Computed values

Formula & Space group & System & Theory & N(E) within ~0.4 eV of E_F [states/eV per atom] & E(ε) − E(0) [meV per atom] & Tangential stress [GPa] \\
\hline
MoZrSeTe₃ & P3m1, trigonal & +0.75% shear strain between [11-20] and [0001] & r²SCAN+rVV10 & 0.274 & 0.053 & 0.057 \\